Simulation summary

## first intermediate in the aqueous cleavage of the Si-N bond of Si(OH)3-NHSiH3 (a cluster model of silicon nitride) by OH⁻ with N(CH3)4⁺, 3 further explicit waters, etchant at 1 mol/L, its parts already together, associative path; at this point: adduct
B3LYP-D4/C-PCM results
Si-N distance (bond to the leaving group): 1.744 Å

## amorphous In-Ga-Zn-O (In:Ga:Zn = 1:1:4), Ga atom (bonded to 4 O; 3.95 Å from the defect) at an O vacancy holding two H (charge +2; as one H on metal and a hydroxyl; the missing O was bonded to 2 Ga and 1 Zn; nearest metals Ga at 1.8 Å, Zn at 1.9 Å, Ga at 2.0 Å, Ga at 3.2 Å and Ga at 3.4 Å)
DFT-r2SCAN results
remark: such values missed their lab check; a learned potential made the glass
quadrupole coupling C_Q of ⁷¹Ga: -25.8 MHz
field-gradient asymmetry η: 0.51